Computed values

According to RPBE//rev-vdW-DF2, CH$_3$(ads) on Ru(0001) with an initial EtCp coverage of 1.9 per nm² (supercell area of 1.59 nm²) (remark: the same calculation in rev-vdW-DF2 missed its lab check on clean surfaces; the clean surface's cell may differ in width) has a change in adsorption energy from the clean surface (positive if weaker) of 0.51 eV.

According to r2SCAN+rVV10//rev-vdW-DF2, MoOCl$_4$ on Zn-precovered Mo(110) (14.3 Zn/nm²) (supercell area of 1.12 nm²) (remark: the same calculation in rev-vdW-DF2 missed its lab check on clean surfaces; an adsorbed state may be short-lived; it may split as it lands; it binds differently on the clean surface) has a change in adsorption energy from the clean surface (positive if weaker) of 3.61 eV.

According to RPBE//rev-vdW-DF2, NH2 adsorbed on Rh(111) precovered with 1.3 acac per nm² (1.57 nm² cell, acac: acetylacetonate) (remark: the same calculation in rev-vdW-DF2 missed its lab check on clean surfaces; the clean surface's cell may differ in width) has a change in adsorption energy from the clean surface (positive if weaker) of 0.03 eV.